formula & system & theory & remark & distance from Zr to its nearest atom [Å] \\
\hline
interstitial Zr in a-SiN:H with 20 at.% H & q = +3, average of the lowest-energy sites of the cells & r2SCAN & this method missed its lab check; the glass is a bond-switching model & 2.18 \\